First-principles data

r²SCAN gives YPtAl2 intermetallic (Cmcm, #63) a net magnetic moment of 0.00 μB/atom.

r²SCAN predicts that Ca13Ni2Sn2 (Immm) has a net magnetic moment of 0.00 μB/atom.

r²SCAN predicts that cesium thorium chloride (Cs7Th6Cl31) (R-3, #148) has a net magnetic moment of 0.00 μB/atom.

GGA-PBE gives vanadium gallium silicide (V6GaSi) (Pm-3, #200) a net magnetic moment of 0.13 μB/atom.